DFT results

La5Fe2Ga in I4/mcm by DFT-r2SCAN -> volume 28.0 Å³ per atom
Pt2Zn3Sn2 in P63/mmc, no spin by DFT-r2SCAN -> volume 18.1 Å³ per atom